Computed values

Gd6AsO8 (space group P3, no. 143), pair in the middle configuration | DFT-HSE06 | theoretical largest E_g near the Fermi energy: 0.291 eV | theoretical ε(lowest unoccupied) − ε(highest occupied): 0.229 eV | total magnetic moment per cell: 86 μB | largest on-site spin moment: 6.906 μB
InTaOBr4 (space group P1, no. 1), neutral Br vacancy (V_Br) (site 1 of 2), 28-atom supercell | rVV10 (remark: doubtful: it relaxed to a cell whose proportions differ from the given one's by over 8%) | theoretical largest E_g near the Fermi energy: 1.173 eV | theoretical ε(lowest unoccupied) − ε(highest occupied): 0.000 eV
Hg3ZrS2Cl6 (space group P2_1/c, no. 14), Ga-for-Hg substitution (Ga_Hg) (site 1 of 2), 1 of 6 replaced | DFT-HSE06 (remark: doubtful: a missing or small moment may come from starting with too little spin, or none) | theoretical largest E_g near the Fermi energy: 2.452 eV | theoretical ε(lowest unoccupied) − ε(highest occupied): 0.000 eV
Y2VAsO8 (space group I-4m2, no. 119), neutral O self-interstitial (O_i), 36-atom supercell | r2SCAN+rVV10 | theoretical largest E_g near the Fermi energy: 3.109 eV | theoretical ε(lowest unoccupied) − ε(highest occupied): 3.109 eV
Zr3S5Te, ultrathin sheet | DFT-HSE06 | theoretical largest E_g near the Fermi energy: 1.562 eV | theoretical ε(lowest unoccupied) − ε(highest occupied): 1.562 eV
Ba2LaRuO6 (space group R-3, no. 148), W-for-Ba substitution (W_Ba), 1 of 8 replaced | PBE0 (remark: not the ground state) | theoretical largest E_g near the Fermi energy: 2.473 eV | theoretical ε(lowest unoccupied) − ε(highest occupied): 2.473 eV | total magnetic moment per cell: 8 μB | largest on-site spin moment: 1.563 μB
In3GaSe3S (space group R3m) | r2SCANh | theoretical largest E_g near the Fermi energy: 1.364 eV | theoretical ε(lowest unoccupied) − ε(highest occupied): 1.364 eV
Ba2LaTaO6 (space group C2/m, no. 12), Cs-for-Ba substitution (Cs_Ba), 1 of 8 replaced | DFT-HSE06 | theoretical largest E_g near the Fermi energy: 4.774 eV | theoretical ε(lowest unoccupied) − ε(highest occupied): 0.000 eV | total magnetic moment per cell: 1 μB | largest on-site spin moment: 0.158 μB